Simulation summary

According to ωB97M-V/SMD//B3LYP-D4, the aqueous Ga(OH)$_{2}$(H$_{2}$O)-NHGa(OH)$_{2}$(H$_{2}$O) + HF$_{2}$⁻ reaction (Ga–N cleavage, GaN cluster model) (3 additional explicit water molecules, 1 M etchant, pathway in which the metal first binds the incoming group) (remark: this method missed its lab check; includes the metal's uptake of water; the metal may hold too few waters; forms with a further bridge, which can be much lower, were left out) has an electronic energy change from the separated reactants to the first intermediate (metal bearing a new group other than water, bond still intact) of -99.9 kJ mol⁻¹ and an electronic energy of the third saddle point (Ga-N breaking) relative to the separated-reactant limit of -67.3 kJ mol⁻¹.